Computed values

V₃CrAl₅ [No. 44] by DFT (LDA) (remark: doubtful: it includes the strain energy of another functional's geometry) -> enthalpy of mixing ΔH_mix from the I4/mmm end members V₄Al₅ and Cr₄Al₅ 10.90 meV per atom